Simulation summary

Crystal & Case & Theory & Remark & Result \\
\hline
reduced-density amorphous InGaZnO$_4$ (ρ = 5.24 g cm⁻³) & O atom (bonded to 3 In and 1 Ga; 2.35 Å from the defect) at an O vacancy (charge +2; the missing O was bonded to 1 In and 2 Ga; nearest metals Ga at 1.9 Å, Ga at 2.2 Å, In at 2.7 Å, Ga at 3.2 Å and Zn at 3.5 Å) & r²SCAN & such values missed their lab check; a learned potential made the glass & ¹⁷O NMR quadrupolar coupling parameter C_Q 3.38 MHz; EFG tensor asymmetry 0.51 \\
amorphous In-Ga-Zn oxide (In:Ga:Zn = 10:1:1) & O atom (bonded to 3 In; 2.66 Å from the defect) at an O vacancy holding one H (charge -1; as H on metal; the missing O was bonded to 3 In and 1 Zn; nearest metals In at 1.7 Å, In at 2.0 Å, In at 2.3 Å, In at 3.5 Å and In at 3.9 Å) & r²SCAN & such values missed their lab check; a learned potential made the glass; it may ionize in a larger cell; metals trap two of the electrons, and in HSE06 such forms are almost never as stable as charge +1 & ¹⁷O NMR quadrupolar coupling parameter C_Q 5.01 MHz; EFG tensor asymmetry 0.72 \\
amorphous In-Zn-O with In:Zn = 2:1 & O atom (bonded to 4 In; 3.45 Å from the defect) at an O vacancy holding one H (charge -1; as H on metal; the missing O was bonded to 3 In; nearest metals In at 1.5 Å, In at 2.1 Å, In at 2.4 Å, Zn at 2.4 Å and In at 3.6 Å) & r²SCAN & such values missed their lab check; a learned potential made the glass; it may ionize in a larger cell; metals trap two of the electrons, and in HSE06 such forms are almost never as stable as charge +1; includes a lasting rearrangement of the glass & ¹⁷O NMR quadrupolar coupling parameter C_Q -1.69 MHz; EFG tensor asymmetry 0.69 \\
amorphous InGaZnO_x (In/Ga/Zn molar ratio 1/1/2) & O atom (bonded to 1 In and 2 Zn at 1.91 to 2.02 Å), defect-free quenched configuration #5 & r²SCAN & such values missed their lab check; a learned potential made the glass & ¹⁷O NMR quadrupolar coupling parameter C_Q 5.02 MHz; EFG tensor asymmetry 0.41 \\
amorphous InGaZnO_x (In/Ga/Zn molar ratio 2/1/1) & O atom (bonded to 4 In; 2.78 Å from the defect) at an O vacancy (charge 0; the missing O was bonded to 4 In; nearest metals In at 1.9 Å, In at 2.2 Å, In at 2.6 Å, In at 2.7 Å and Zn at 3.2 Å) & r²SCAN & such values missed their lab check; a learned potential made the glass & ¹⁷O NMR quadrupolar coupling parameter C_Q -1.93 MHz; EFG tensor asymmetry 0.71 \\
amorphous InGaZnO_x (In/Ga/Zn molar ratio 4/1/1) & O atom (bonded to 2 In and 1 Ga; 3.99 Å from the defect) at an O vacancy holding one H (charge -1; as H on metal; the missing O was bonded to 2 In and 1 Ga; nearest metals In at 1.7 Å, In at 1.8 Å, In at 2.1 Å, In at 3.0 Å and In at 3.6 Å) & HSE06 on r2SCAN geometries & such values missed their lab check; a learned potential made the glass; it may ionize in a larger cell; metals trap two of the electrons, and in HSE06 such forms are almost never as stable as charge +1 & ¹⁷O NMR quadrupolar coupling parameter C_Q 4.69 MHz \\
amorphous In-Zn oxide (In:Zn = 1:3) & O atom (bonded to 3 In and 1 Zn at 2.02 to 2.45 Å), defect-free, quenched sample 1 & HSE06 on r2SCAN geometries & such values missed their lab check; a learned potential made the glass & ¹⁷O NMR quadrupolar coupling parameter C_Q 4.32 MHz \\
amorphous In-Ga-Zn oxide (In:Ga:Zn = 3:1:1) & O atom (bonded to 1 In and 2 Ga; 2.86 Å from the defect) at interstitial H (charge -1; as a hydroxyl; nearest metals Ga at 2.4 Å, Zn at 2.7 Å, Ga at 2.8 Å, Zn at 2.8 Å and Zn at 3.0 Å) & r²SCAN & such values missed their lab check; a learned potential made the glass; it may ionize in a larger cell; metals trap two of the electrons, and in HSE06 such forms are almost never as stable as charge +1; includes a lasting rearrangement of the glass & ¹⁷O NMR quadrupolar coupling parameter C_Q 5.72 MHz; EFG tensor asymmetry 0.69 \\
amorphous InGaZnO_x (In/Ga/Zn molar ratio 1/3/6) & O atom (bonded to 1 Ga and 2 Zn; 2.62 Å from the defect) at interstitial H (charge +1; as a hydroxyl; nearest metals Zn at 2.5 Å, Zn at 2.5 Å, Zn at 2.5 Å, In at 2.6 Å and Zn at 3.1 Å) & LAK on r2SCAN geometries & such values missed their lab check; a learned potential made the glass & ¹⁷O NMR quadrupolar coupling parameter C_Q 4.56 MHz \\
amorphous In-Zn-O with In:Zn = 1:1 & O atom (neighbours Zn at 1.95 Å (which has 3 O), In at 2.06 Å (4 O), In at 2.12 Å (5 O); 2.58 Å from the defect) at interstitial H (charge -1; as H on metal; nearest metals Zn at 1.6 Å, In at 2.1 Å, In at 2.3 Å, Zn at 2.6 Å and Zn at 3.1 Å) & r²SCAN & such values missed their lab check; a learned potential made the glass; usually not the lowest form at this charge; includes a lasting rearrangement of the glass & ¹⁷O NMR quadrupolar coupling parameter C_Q 4.42 MHz; EFG tensor asymmetry 0.16 \\
amorphous InGaZnO_x (In/Ga/Zn molar ratio 2/3/1) & O atom (bonded to 3 In and 1 Ga at 1.90 to 2.30 Å), defect-free quenched configuration #2 & r²SCAN & such values missed their lab check; a learned potential made the glass & ¹⁷O NMR quadrupolar coupling parameter C_Q -2.31 MHz; EFG tensor asymmetry 0.46 \\
amorphous In-Ga oxide (In:Ga = 1:1) & O atom (neighbours In at 2.14 Å (which has 6 O), In at 2.17 Å (6 O), In at 2.21 Å (5 O), In at 2.22 Å (5 O); 3.46 Å from the defect) at an O vacancy holding one H (charge +1; as H on metal; the missing O was bonded to 4 In; nearest metals In at 2.2 Å, In at 2.3 Å, In at 2.4 Å, In at 2.5 Å and In at 3.7 Å) & r²SCAN & such values missed their lab check; a learned potential made the glass & ¹⁷O NMR quadrupolar coupling parameter C_Q -1.57 MHz; EFG tensor asymmetry 0.54 \\
amorphous In-Ga-Zn oxide (In:Ga:Zn = 1:1:4) & O atom (bonded to 2 In and 1 Zn at 1.93 to 2.12 Å), defect-free, quenched sample 1 & r2SCAN with semicore states & such values missed their lab check; a learned potential made the glass & ¹⁷O NMR quadrupolar coupling parameter C_Q 4.60 MHz \\
amorphous InGaZnO_x (In/Ga/Zn molar ratio 3/1/2) & O atom (bonded to 4 In; 3.37 Å from the defect) at an O vacancy holding one H (charge +1; as H on metal; the missing O was bonded to 3 In; nearest metals In at 2.0 Å, In at 2.0 Å, In at 2.2 Å, Ga at 3.5 Å and Zn at 3.7 Å) & HSE06 on r2SCAN geometries & such values missed their lab check; a learned potential made the glass & ¹⁷O NMR quadrupolar coupling parameter C_Q 3.70 MHz \\